{"formula": "Pb4ZrTi3O12", "sg": "I4mm", "case": "neutral Zr vacancy, Zr-rich", "xc": "r²SCAN", "defect formation enthalpy ΔHf [eV]": 13.51}